{"compound": "an O vacancy with added 2 F near the interface of monoclinic HfO2(001) on amorphous SiO2", "system": "0.2 Å into the monoclinic HfO2 from interface 1", "method": "HSE06", "remark": "one site in one model; the defect moves or rebonds away from this site; includes a wider rearrangement of the stack; not checked against measurements", "binding energy (positive if bound) relative to 2 separate atoms of interstitial F 4.7 Å into the amorphous SiO2 (Fermi level at the VBM of monoclinic HfO2) [eV]": 3.28}